Simulation summary

monoclinic copper silver indium telluride CuAgIn2Te4 (space group No. 6), 1/1 SL
functional: r²SCAN
mean distance from Cu to its 4 nearest neighbours: 2.599 Å
mean distance from Ag to its 4 nearest neighbours: 2.784 Å